First-principles data

At the DFT-HSE06 level, Ca on Dy's site in Dy(IO3)3 [P21/c] (remark: 4f levels left out) shows a (+1/-1) CTL above the VBM of 0.80 eV and a (+1/-1) CTL below the CBM of 4.10 eV.